WC gives tetragonal VRu$_{2}$Zn (space group P4/mmm, no. 123) (16 GPa) a DOS near E$_{F}$ (about ±0.2 eV) of 0.639 states/eV per atom and an average band velocity magnitude at E$_{F}$ of 3.667 10⁵ m/s. r²SCAN predicts that tetragonal HfTiHg (space group P4/nmm, no. 129) has a DOS near E$_{F}$ (about ±0.2 eV) of 0.985 states/eV per atom. HISS gives fcc Pt (uniaxial strain ε = +1% along [001]) a DOS near E$_{F}$ (about ±0.2 eV) of 1.309 states/eV per atom, an average band velocity magnitude at E$_{F}$ of 5.288 10⁵ m/s, an E$_{strained}$ − E$_{unstrained}$ of -0.620 meV per atom and a uniaxial stress σ (positive in tension) of -0.277 GPa. HSE06 predicts that tetragonal TiNbGa$_{2}$ (space group P4/mmm, no. 123) has a DOS near E$_{F}$ (about ±0.2 eV) of 0.353 states/eV per atom and an average band velocity magnitude at E$_{F}$ of 6.746 10⁵ m/s. HSE06 predicts that tetragonal BaMn$_{2}$Sn$_{2}$ (space group I4/mmm, no. 139) (+2.25% [100]/[001] shear strain) has a DOS near E$_{F}$ (about ±0.2 eV) of 0.121 states/eV per atom, a maximum local spin moment of 4.535 μ_B, an E$_{strained}$ − E$_{unstrained}$ of 1.537 meV per atom and a shearing stress of 0.802 GPa. HSE06 gives MoRuAg (space group I4mm) a DOS near E$_{F}$ (about ±0.2 eV) of 0.578 states/eV per atom, an average band velocity magnitude at E$_{F}$ of 5.314 10⁵ m/s, a G$_{VRH}$ of 80.75 GPa, a Young's modulus (Voigt–Reuss–Hill average) of 208.3 GPa, an elastic stiffness constant C$_{11}$ of 297.9 GPa and an elastic stiffness constant C$_{12}$ of 96.45 GPa. optB86b-vdW predicts that tetragonal Hf$_{2}$RhNi (space group P4/mmm, no. 123) has a DOS near E$_{F}$ (about ±0.2 eV) of 0.969 states/eV per atom. HSE03 predicts that orthorhombic Sn$_{3}$Si$_{6}$C (space group Imm2, no. 44) (2 GPa) has a DOS near E$_{F}$ (about ±0.2 eV) of 0.106 states/eV per atom. rVV10 gives tetragonal Sc$_{2}$CrN$_{3}$ (space group I4/mmm, no. 139) (in the Sc$_{2}$TiN$_{3}$ lattice) a DOS near E$_{F}$ (about ±0.2 eV) of 0.243 states/eV per atom, a spin polarization near the Fermi level of 64.92 % and a maximum local spin moment of 2.555 μ_B. r²SCAN gives tetragonal IrAu$_{2}$ (space group I4/mmm, no. 139) a DOS near E$_{F}$ (about ±0.2 eV) of 0.700 states/eV per atom, an average band velocity magnitude at E$_{F}$ of 4.923 10⁵ m/s, a spin polarization near the Fermi level of -33.17 %, a maximum local spin moment of 0.800 μ_B, an unscreened plasma energy averaged over polarisation directions of 6.230 eV and an intraband plasma energy for polarisation parallel to the basal plane of 6.703 eV. SCAN gives hexagonal Ti$_{4}$ZnInC$_{2}$ (space group P-6m2, no. 187) a DOS near E$_{F}$ (about ±0.2 eV) of 0.542 states/eV per atom. GGA-PBEsol predicts that tetragonal Ta$_{2}$Al (space group I4/mmm, no. 139) has a DOS near E$_{F}$ (about ±0.2 eV) of 0.972 states/eV per atom and an average band velocity magnitude at E$_{F}$ of 3.003 10⁵ m/s.